DFT results

formula  symmetry  functional  result  lab value
Th<sub>3</sub>Zr<sub>2</sub>Pt<sub>5</sub>Sn<sub>5</sub>  C2  r²SCAN  theoretical density 11.12 g/cc; formation energy ΔE<sub>cp</sub> relative to the most competing phases 38 meV per atom; cohesive energy 6.06 eV/atom  -
BaCaThO4  Cmc21  r²SCAN  theoretical density 6.55 g/cc; formation energy ΔE<sub>cp</sub> relative to the most competing phases 99 meV per atom; cohesive energy 6.48 eV/atom  -
MgFeO<sub>2</sub>  I4<sub>1</sub>/amd  r2SCAN+U  theoretical density 4.72 g/cc; formation energy ΔE<sub>cp</sub> relative to the most competing phases 18 meV per atom  -
Mg5In  R3  r²SCAN  theoretical density 2.81 g/cc; formation energy ΔE<sub>cp</sub> relative to the most competing phases 54 meV per atom; cohesive energy 1.85 eV/atom; electronic DOS g(E<sub>F</sub>) 0.39 per eV per atom  -
NaLuW<sub>2</sub>O<sub>8</sub> (sodium lutetium tungstate)  I-4  r²SCAN  theoretical density 7.80 g/cc; formation energy ΔE<sub>cp</sub> relative to the most competing phases 7 meV per atom; cohesive energy 6.37 eV/atom  -
K<sub>2</sub>NaMoF<sub>6</sub>  I4/m  PBE  theoretical density 3.22 g/cc; formation energy ΔE<sub>cp</sub> relative to the most competing phases 0 meV per atom; cohesive energy 4.24 eV/atom  K2NaMoF6 (elpasolite, Fm-3m): density = 3.2 g/cm³ (powder)
LaCoRuAs<sub>2</sub>  Cccm  r²SCAN  theoretical density 8.14 g/cc; formation energy ΔE<sub>cp</sub> relative to the most competing phases 78 meV per atom; cohesive energy 4.93 eV/atom; electronic DOS g(E<sub>F</sub>) 0.49 per eV per atom  -
Hg7Si16O32Cl14  P-1  r2SCAN+rVV10  theoretical density 3.72 g/cc; formation energy ΔE<sub>cp</sub> relative to the most competing phases 37 meV per atom; cohesive energy 5.12 eV/atom  -